| Crystal | Space group | System | Theory | Remark | Seebeck coefficient at 900 K (doping 1e+18 per cm³) [μV/K] | Seebeck coefficient at 900 K (doping 1e+19 per cm³) [μV/K] | Seebeck coefficient at 900 K (doping 1e+20 per cm³) [μV/K] | Seebeck coefficient at 900 K (doping 1e+21 per cm³) [μV/K] |
|---|---|---|---|---|---|---|---|---|
| InSn2Br5 | I4/mcm | mobile holes (h⁺) | HSE06 + spin-orbit coupling | - | 746 | 547 | 349 | 151 |
| YAsTe | Pnma | mobile holes (h⁺) | r2SCAN + spin-orbit coupling | The undoped crystal's own electrons and holes change the coefficient by 10 μV/K or more up to 10²¹ per cm³ at 300 K, up to 10²¹ at 600 K and up to 10²¹ at 900 K, and the second set's often at heavier doping and lower temperature too. Those values, of which some even have their sign reversed, hang on the overlap, and on giving electrons and holes the same relaxation time. r2SCAN can close a real gap. HSE06 gives these bands no gap | -39 | -39 | -36 | -9 |